When BeMg3SeTe3 (space group P3m1) is calculated with HSE06, the calculated smallest direct gap is 2.696 eV.

We ran r2SCAN on Zr2VMoGa2 (space group P-4m2) and found that its E_f is -0.48 eV/atom.

When SrGeBr6 (space group Fm-3m) is calculated with HSE06, the min. optical phonon freq. at Γ (imag. as negative) is -36.41 cm⁻¹.

When Ir₃V (space group P6₃/mmc, No. 194) is calculated with LDA (remark: doubtful), the density of states within about 0.2 eV of the Fermi energy is 0.392 states/eV per atom.

We ran rVV10 on AsBa₂PS₆ (space group R3, No. 146) (with the lattice vectors of Ca₂AsPS₆) (remark: without LO-TO splitting) and found that its top zone-centre optical mode is 602 cm⁻¹.

We ran r²SCAN+D3(BJ) on Mg₂SeTe (space group P3m1, No. 156) (remark: without LO-TO splitting) and found that its top zone-centre optical mode is 302 cm⁻¹.

When Ga3Al3P2As4 (space group P3m1) is calculated with HSE06, the CBM effective mass is 0.18 m_e.

When 3R-AgAlO₂ is calculated with DSH, the calculated smallest direct gap is 4.952 eV.

We ran LAK on Pt₂Ru (space group P-3m1, No. 164) and found that its density of states within about 0.2 eV of the Fermi energy is 1.314 states/eV per atom and its average v_F is 3.963 10⁵ m/s.

When TiRhCuSi2 (space group I-4m2) is calculated with LDA, the calculated electronic band gap is 0.00 eV.

When Al₃Sr₂ (space group Fdd2, No. 43) is calculated with optB88-vdW, the calculated electronic band gap is 0.00 eV.

When NbCd3 (space group Pm-3m) is calculated with LDA, the E_f is 0.07 eV/atom.

When LaS₂Sc (space group P4/mmm, No. 123) is calculated with SevenNet-0 (machine-learned potential), the mean atomic volume is 22.0 A^3/atom.

When MgSe₄TeZn₄ (space group Cm, No. 8) is calculated with PET-OMAD-S (machine-learned potential), the E_f is -0.71 eV/atom.

When As₆Ga₇N (space group R3, No. 146) is calculated with HSE06, the calculated electronic band gap is 1.13 eV.

We ran rVV10 on Li2ReBr5Cl (space group P1) (remark: not the ground state) and found that its magnetic moment per atom is 0.33 μ_B/atom.